Computed values

DFT-PBEsol predicts that tetragonal ordered ZnS0.25Te0.75 (I-42m) has a Debye temperature (elastic) of 247.4 K.

DFT-HSE06 gives Ga13CN (R3m) a Debye temperature (elastic) of 358.1 K.

DFT-HSE06 predicts that InGa2BP4 (Amm2) has a Debye temperature (elastic) of 450.7 K.

DFT-PBEsol gives monoclinic CdGePAs (Cc) a Debye temperature (elastic) of 292.6 K.

DFT-PBEsol predicts that monoclinic CuAlSeTe (Cc) has a Debye temperature (elastic) of 265.9 K.

DFT-PBEsol gives HfCoSi2 (Cmcm) a Debye temperature (elastic) of 369.2 K.

DFT-PBEsol predicts that orthorhombic Mg2Y3Au3In (Amm2) has a Debye temperature (elastic) of 236.7 K.

DFT-PBEsol predicts that orthorhombic Cs2TlAs (Amm2) has a Debye temperature (elastic) of 88.56 K.

PET-MAD-S 1.6 (machine-learned potential) predicts that Ti6SiC2N2 (C2/m) has a Debye temperature (elastic) of 773.2 K.

DFT-PBEsol gives CsRb2LaF6 (C2/m) a Debye temperature (elastic) of 173.3 K.

DFT-PBEsol gives tetragonal ordered CdS0.2Se0.8 (I-4m2) a Debye temperature (elastic) of 188.4 K.

DFT-PBEsol predicts that monoclinic Ba2HgPSb (P21/m) has a Debye temperature (elastic) of 163.7 K.

DFT-PBEsol gives monoclinic TeSe5 (C2) a Debye temperature (elastic) of 210.1 K.

PET-MAD-S 1.6 (machine-learned potential) predicts that triclinic ordered Ba1.5Sr0.5SnTe3 (P1) has a Debye temperature (elastic) of 168.1 K.

MACE-MPA-0 (machine-learned potential) gives orthorhombic SrSc2S4 (Cmcm) a Debye temperature (elastic) of 388.6 K.

DFT-HSE06 gives orthorhombic InAl2PSb2 (Imm2) a Debye temperature (elastic) of 302.8 K.